Simulation summary

[HSE06 on r2SCAN geometries] a-InGaZnO4 (cooling rate 270 K/ps), Ga atom (bonded to 4 O at 1.83 to 1.92 Å), no defects, quench #4 (remark: such values missed their lab check; a learned potential made the glass): quadrupole coupling C_Q of ⁷¹Ga = 18.1 MHz